First-principles data

LaZnSbO [P4/nmm], temperature: 300 | PET-MAD, anharmonic (SCPH), static frequency at 300 K, on a structure that the potential relaxed and DFT didn't | lowest static optical phonon frequency at Γ (SCPH, ML potential, 300 K): 54 cm⁻¹